First-principles data

NaCaCuF6 in P-31c
functional: r²SCAN
mean Na Bader volume: 8.6 Å^3
mean Ca Bader volume: 12.2 Å^3
mean Cu Bader volume: 7.0 Å^3
mean F Bader volume: 15.5 Å^3